| Compound | Space group | Functional | Shear modulus G [GPa] | Young's modulus of elasticity [GPa] |
|---|---|---|---|---|
| ThGa6Te8 | P63/mmc | r2SCAN+D4 | 12 | 31 |